Simulation summary

r2SCAN meta-GGA run on low-density a-InGaZnO₄ model with ρ = 5.24 g·cm⁻³, Ga atom (bonded to 4 O; 3.67 Å from the defect) at interstitial H (charge +1; as a hydroxyl; nearest metals Ga at 2.4 Å, Zn at 2.4 Å, In at 3.1 Å, Ga at 3.3 Å and Ga at 3.3 Å) (remark: such values missed their lab check; a learned potential made the glass; the sign means little, as η is near 1) finished: ⁷¹Ga quadrupole coupling C_Q (eQV_zz/h) = -12.2 MHz, electric-field-gradient (EFG) asymmetry η = 0.91